Calculated properties

rev-vdW-DF2//r2SCAN+rVV10 predicts that the reaction Hf(NMe2)4 → C8H23HfN4* + H* (by C-H scission; Hf(NMe2)4 = tetrakis(dimethylamido)hafnium) at a full inhibitor layer of pyridine (bound by pyridine → pyridine*; 2.5 per nm²) on pristine Ru(0001) (supercell area of 1.57 nm²) (remark: not checked against measurements; an unconfirmed saddle; the inhibitors move aside, over an unknown barrier) has an energy of the transition state with respect to the separated reactants of 0.38 eV, an ETS − EIS, with the adsorbed state as initial state (IS) of 1.15 eV and a ΔE‡ shift of the TS level by the inhibitor (inhibited − uninhibited, best site on each) of 3.21 eV. optB88-vdW//r2SCAN+rVV10 predicts that the reaction O-H* + CoCp2 → O-Co(C5H5)* + CpH (CoCp2 = bis(cyclopentadienyl)cobalt) at a full inhibitor layer of acetic acid (bound by AcOH + OH* → C2H3O2* + H2O; 0.7 per nm²) on methylated amorphous SiO2 (a model of SiOCH), with 2.8 Si-CH3 and 1.4 OH per nm² (1.45 nm² cell) (remark: not checked against measurements; from a constrained structure, not a true saddle; one patch of a glass that a learned potential made; the slab may have a lower form; the true top may be higher) has an energy of the transition state with respect to the separated reactants of 0.83 eV, an ETS − EIS, with the adsorbed state as initial state (IS) of 1.58 eV and a ΔE‡ shift of the TS level by the inhibitor (inhibited − uninhibited, best site on each) of 0.54 eV. r2SCAN+rVV10 gives the reaction Si-O + NH3 → Si-NH2 + H-O of one molecule with one Si-O bond in amorphous MgSiO3 (at one 1.63 Å bond picked as typical, with the attacked Si bonded to 4 O, and the leaving O to 2 Si at an angle of 125° to the bond) (remark: barely checked against measurements; a learned potential made the glass; other bonds change too; probably about 0.2 eV too low, to judge by coupled cluster on molecules; the search is unsure in glasses with a metal) a TS energy (relative to the isolated molecule and bare glass) of 2.75 eV. rev-vdW-DF2//r2SCAN+rVV10 gives the reaction [C4H9S]* + MoF6 → F* + [C4H9S]MoF5* at a full inhibitor layer of butanethiol (bound by BuSH → C4H9S* + ½ H2; 5.6 per nm²) on bare TiN(100) (1.78 nm² cell) (remark: not checked against measurements; from a constrained structure, not a true saddle; the reference layer relaxed to a lower form; the top may be a constrained point on the way into the layer) an energy of the transition state with respect to the separated reactants of 1.23 eV. r2SCAN+rVV10 gives the reaction Al-O + H2O → Al-OH + H-O of one molecule with one Al-O bond in Al2SiO5 (amorphous) (lowest value found among bonds of this type) (remark: barely checked against measurements; a learned potential made the glass; probably about 0.2 eV too low, to judge by coupled cluster on molecules; the search is unsure in glasses with a metal; a higher saddle may lie on the way) a TS energy (relative to the isolated molecule and bare glass) of -1.19 eV. rev-vdW-DF2 on r2SCAN+rVV10 geometries predicts that the reaction B-C + NH3 → B-NH2 + H-C of one molecule with one B-C bond in H-containing amorphous SiBCN (8 at.% H, simulated as Si28B24N54C8H10) (for cleavage of one typical 1.62 Å bond between the attacked B center with 2 N and 1 C ligands and a leaving C shared by 3 B and 1 Si at 104, 113 and 133 degrees to that bond) (remark: barely checked against measurements; the glass is a bond-switching model; this glass's gap and easiest reactions may be those of defects; probably about 0.2 eV too low, to judge by coupled cluster on molecules) has a TS energy (relative to the isolated molecule and bare glass) of 1.98 eV. HSE06-D3(BJ)//r2SCAN+rVV10 gives the reaction [C5H7O2]* + Hf(OiPr)4 → OiPr* + [C5H7O2]Hf(OiPr)3 (Hf(OiPr)4 = tetraisopropoxohafnium) at a full inhibitor layer of acetylacetone (enol) (bound by Hacac + NH2* → C5H7O2* + NH3; 3.4 per nm²), less one molecule per cell, on amorphous Si3N4 with 4.3×10¹⁴ cm⁻² NH2 and 4.3×10¹⁴ cm⁻² NH (supercell area of 1.16 nm²) (remark: not checked against measurements; its edge-sharing tetrahedra may be unusually reactive; one patch of a glass that a learned potential made; the slab has a lower form) an energy of the transition state with respect to the separated reactants of 1.99 eV, a reaction energy before product desorption, relative to the separated reactants of -0.49 eV and an overall energy change of reaction from isolated reactants to isolated products of -0.42 eV. r2SCAN+rVV10 predicts that the reaction O-H* + HfCp(NMe2)3 → O-Hf(C5H5)(NMe2)2* + HNMe2 (HfCp(NMe2)3 = (cyclopentadienyl)tris(dimethylamido)hafnium) at a full inhibitor layer of iodoethane (bound by EtI → C2H5* + I*; 1.7 per nm²), less one molecule per cell, on amorphous HfO2 with 6.7 OH per nm² (1.19 nm² cell) (remark: not checked against measurements; one patch of a glass that a learned potential made) has an energy of the transition state with respect to the separated reactants of -0.83 eV, an ETS − EIS, with the adsorbed state as initial state (IS) of 0.53 eV, a ΔE‡ shift of the TS level by the inhibitor (inhibited − uninhibited, best site on each) of 0.90 eV, a reaction energy before product desorption, relative to the separated reactants of -1.37 eV and an overall energy change of reaction from isolated reactants to isolated products of -1.07 eV.